At the ωB97M-V//ωB97X-D3(BJ) level, the gas-phase dissociative electron attachment e⁻ + BiF4 → BiF3 + F⁻ (remark: not checked against measurements) shows a thermochemical threshold energy at 0 K of -2.39 eV.
According to r2SCAN-D4//ωB97X-D3(BJ), the gas-phase electron-impact dissociative ionization HfFCl2 + e⁻ → F⁺ + HfCl2 + 2e⁻ (remark: not checked against measurements) has a thermochemical threshold energy at 0 K of 24.54 eV.
At the ωB97M-V//ωB97X-D3(BJ) level, the gas-phase ion-pair formation e⁻ + Ir(acac)2 → Ir(acac)⁺ + acac⁻ + e⁻ (acac: acetylacetonato) (remark: not checked against measurements) shows a thermochemical threshold energy at 0 K of 9.07 eV.
According to PBE0-D3(BJ)//ωB97X-D3(BJ), the gas-phase dissociative electron attachment e⁻ + ZrH2Cl → ZrH2⁻ + Cl (remark: not checked against measurements; a structure keeps a stray imaginary mode) has a thermochemical threshold energy at 0 K of 4.64 eV.
According to ωB97M-V//ωB97X-D3(BJ), the gas-phase ion-pair formation e⁻ + AlCl2(SH) → AlCl2⁺ + SH⁻ + e⁻ (remark: not checked against measurements) has a thermochemical threshold energy at 0 K of 9.51 eV.
At the ωB97M-V//ωB97X-D3(BJ) level, gas-phase GeH3⁺ production via e⁻ + GeH3(SH) → GeH3⁺ + SH + 2e⁻ (remark: not checked against measurements) shows a thermochemical threshold energy at 0 K of 11.18 eV.
According to ωB97M-V//ωB97X-D3(BJ), the gas-phase DI channel e⁻ + Si(GeH3)F3 → 2e⁻ + Si(GeH3)F2⁺ + F (remark: not checked against measurements) has a thermochemical threshold energy at 0 K of 14.11 eV.
At the r2SCAN-D4//ωB97X-D3(BJ) level, the F⁻ + CF3CCHF channel in DEA to gaseous CF3CF=CHF (parent molecule: (Z)-1,2,3,3,3-pentafluoropropene) (remark: not checked against measurements) shows a thermochemical threshold energy at 0 K of 1.78 eV.